DFT results

Calculations on Eu at the Hf position (Eu(Hf)) in hafnium disulfide (#227) (growth conditions giving the lowest defect formation energy) with r2SCAN with HSE06 band edges (remark: further charges may be stable) yield a formation energy with Fermi level at valence band top (charge 0) of 1.87 eV, a formation energy with Fermi level at valence band top (charge -1) of 2.25 eV and a formation energy with Fermi level at valence band top (charge -2) of 3.55 eV. Calculations on Mg at the Y position (Mg(Y)) in YSbS3 (#11) (growth conditions giving the lowest defect formation energy) with r2SCAN+rVV10 with HSE06 band edges yield a formation energy with Fermi level at valence band top (charge +1) of 1.21 eV, a formation energy with Fermi level at valence band top (charge 0) of 1.12 eV and a formation energy with Fermi level at valence band top (charge -1) of 1.14 eV. With r2SCAN with HSE06 band edges, we obtain for Cr on Sc's site in ScAlCO (P63mc) (in the growth that favours it most) (remark: further charges may be stable) a formation energy with Fermi level at valence band top (charge +3) of 1.96 eV, a formation energy with Fermi level at valence band top (charge +2) of 1.39 eV, a formation energy with Fermi level at valence band top (charge +1) of 1.23 eV and a formation energy with Fermi level at valence band top (charge 0) of 1.00 eV. Calculations on Co at the Mg position (Co(Mg)) in magnesium tantalate (#60) (growth conditions giving the lowest defect formation energy) with r2SCAN with HSE06 band edges (remark: further charges may be stable) yield a formation energy with Fermi level at valence band top (charge +3) of -3.96 eV, a formation energy with Fermi level at valence band top (charge +2) of -3.33 eV, a formation energy with Fermi level at valence band top (charge +1) of -2.11 eV, a formation energy with Fermi level at valence band top (charge 0) of 0.10 eV and a formation energy with Fermi level at valence band top (charge -1) of 4.99 eV. Calculations on F on Se's site in Ag2CdSnSe2S2 (Fmm2) (in the growth that favours it most) with r2SCAN+rVV10 with HSE06 band edges (remark: further charges may be stable) yield a formation energy with Fermi level at valence band top (charge +1) of 0.62 eV and a formation energy with Fermi level at valence band top (charge -1) of 2.21 eV. With r2SCAN with HSE06 band edges, we obtain for antisite La on the Zn sublattice (La(Zn)) in AlZnLa3S7 (#173) (growth conditions giving the lowest defect formation energy) a formation energy with Fermi level at valence band top (charge +1) of -0.02 eV, a formation energy with Fermi level at valence band top (charge 0) of 2.66 eV, a formation energy with Fermi level at valence band top (charge -1) of 5.40 eV and a formation energy with Fermi level at valence band top (charge -2) of 8.68 eV. Calculations on a Sb vacancy (V(Sb)) in CuSrSbOSe2 (#11) (growth conditions giving the lowest defect formation energy) with r2SCAN with HSE06 band edges (remark: further charges may be stable) yield a formation energy with Fermi level at valence band top (charge +1) of 2.02 eV, a formation energy with Fermi level at valence band top (charge -1) of 2.86 eV and a formation energy with Fermi level at valence band top (charge -3) of 4.33 eV. Calculations on Sn at the As position (Sn(As)) in platinum diarsenide (#205) (growth conditions giving the lowest defect formation energy) with r2SCAN with HSE06 band edges yield a formation energy with Fermi level at valence band top (charge 0) of 1.02 eV and a formation energy with Fermi level at valence band top (charge -1) of 1.02 eV. Calculations on Li in an interstitial position (Li(i)) in scandium carbodiimide (#167) (assuming phase equilibrium with the bulk decomposition products) with r2SCAN with HSE06 band edges (remark: further charges may be stable) yield a formation energy with Fermi level at valence band top (charge +1) of -2.39 eV and a formation energy with Fermi level at valence band top (charge 0) of 1.67 eV. With r2SCAN+rVV10 with HSE06 band edges, we obtain for F at the Se position (F(Se)) in barium triselenide (#113) (crystallographic site 4e at (0.19, 0.69, 0.48), synthesis conditions most favoring the defect) a formation energy with Fermi level at valence band top (charge +1) of 1.12 eV, a formation energy with Fermi level at valence band top (charge 0) of 1.56 eV and a formation energy with Fermi level at valence band top (charge -1) of 2.28 eV. With r2SCAN with HSE06 band edges, we obtain for Si at the Al position (Si(Al)) in CuAu-I AlGaAs2 (growth conditions giving the lowest defect formation energy) a formation energy with Fermi level at valence band top (charge +1) of -0.57 eV, a formation energy with Fermi level at valence band top (charge 0) of 1.25 eV and a formation energy with Fermi level at valence band top (charge -1) of 3.40 eV. With r2SCAN with HSE06 band edges, we obtain for Cr at the Ti position (Cr(Ti)) in β-barium orthotitanate (growth conditions giving the lowest defect formation energy) (remark: Its formation energy is below zero at every Fermi level, so either the crystal takes up this defect in bulk, or a competing phase that would limit it isn't listed) a formation energy with Fermi level at valence band top (charge -4) of 20.48 eV.